Simulation summary

Compound & Symmetry & System & Method & Remark & Result \\
\hline
Ir2InSb(20-21) & #187 & - & r2SCAN & - & specific surface energy 1.4 J/m2 \\
Ag2PdO3 & #161 & temperature: 900, bands: hse06, carriers: electrons, doping: 19 & phonons at Γ and the response to a field (r²SCAN) & - & ε_s (AMSET input) 15.5; effective polar optical phonon energy 32 meV \\
Ba4Zr3TeO12 & #229 & - & r²SCAN with independent particles and HSE06's gap & - & Abbe value 17.2; spread of the absorption onset energy E_onset between polarisations 0.00 eV; ion-clamped dielectric constant within the independent-particle approximation (IPA) 4.69; photovoltaic efficiency limit for an absorber thickness of 500 nm 2.3 %; α at λ = 589 nm 0.00 per μm \\
Bi9Te & C2/m & no spin & r²SCAN+rVV10 & - & theoretical density 9.45 g/cm^3; cohesive energy E_c 2.57 eV per atom; D(E_F) 0.128 per eV per atom \\
cadmium tetraiodomercurate & #10 & - & r2SCAN & - & atomic volume 38 Å^3/atom \\
HfSnO4 & #65 & - & PBEsol & - & theoretical density 8.09 g/cm^3; E_compound − E_competing phases 33 meV per atom \\
VWO4 & #65 & - & r²SCAN+DMFT at 600 K with no U on the anions, paramagnetic, from the conductivity under 0.5 eV & as a metal, which may be false & effective plasma frequency ω_p from the DMFT optical spectral weight below 0.5 eV 0.84 eV \\
NbVN & #129 & - & PBEsol & - & theoretical density 7.66 g/cm^3; E_compound − E_competing phases 105 meV per atom; D(E_F) 0.47 per eV per atom \\